Simulation summary

Q: What does PET-OMAD-S (machine-learned potential) give for trigonal In2BSb3 (P-3m1, No. 164) ((11-20) biaxial strain, ε = -2%)?
A: The volume is 22.8 Å^3/atom.